| Compound | Case | Theory | Remark | Ru 3d5/2 CLS relative to the substrate component [eV] |
|---|---|---|---|---|
| clean RuAl(110) | surface Ru atom (bonded to H, 6 Al and 4 Ru, and to S of the adsorbate; 0.2 Å above the adsorbate-free surface's top heavy atom) beside reacted MeSH (split into CH3S (on Ru) and H (on Ru)), areal coverage of 1.00 per square nanometer | RPBE ΔSCF on r²SCAN+rVV10 geometries | its lab check passed, but had no case like this; other products may be lower | 0.42 |